Computed values

Ag5Al2 (I4/mmm), (110) surface, 10.8 Å film; SOGGA (remark: doubtful: it includes the strain energy of another functional's geometry); E_surf: 1.21 J/m^2
CsRbH2Br3Cl (C2); PET-OMat-S (machine-learned potential); volume per atom: 33.9 Å³ per atom
Sc2Pd2Ge3 (Cmcm); PET-MAD-S 1.6 (machine-learned potential); arithmetic mean of the Voigt and Reuss shear moduli: 39.14 GPa; Young's modulus (Voigt–Reuss–Hill average): 104.8 GPa; VRH Poisson's ratio: 0.339; longitudinal sound velocity vl (polycrystalline): 4.781 km s⁻¹; transverse wave speed cT in a polycrystalline solid: 2.358 km s⁻¹; Debye temperature from elastic constants: 303.3 K
Mo3Cr2N5 (P-6m2), C_i⁰ center, 40 atoms per supercell, pure elements as reference; LDA (remark: doubtful: it includes the strain energy of another functional's geometry); defect formation energy: 3.73 eV
Ti3FePd12 (P-6m2), Fe_Ti⁰ center (site 2 of 2), 48 atoms per supercell; r²SCAN; electronic DOS in a window of about ±0.4 eV centered on the Fermi energy: 0.492 states/eV per atom; spin polarization ratio near the Fermi energy: -9.77 %; total magnetic moment per cell: 18.38 μB; maximum atom-resolved spin moment: 3.686 μB
TaPtAl (F-43m), Al_Pt⁰ center, 24 atoms per supercell; optB86b-vdW; calculated largest spacing between adjacent energy levels near the Fermi level: 0.392 eV; calculated E_gap (HOMO-LUMO): 0.000 eV
La2AlSi, (110) film, ~10 Å thick, indexed on the ordered crystal's axes; AM05; electronic DOS in a window of about ±0.2 eV centered on the Fermi energy: 0.730 states/eV per atom
CoNiCu4 (Cm), (010) surface, 7.4 Å film; PBEsol; mean NN distance: 2.386 Å; distance between the top and bottom atomic planes of the slab: 6.073 Å; minimum distance between any two atoms: 2.235 Å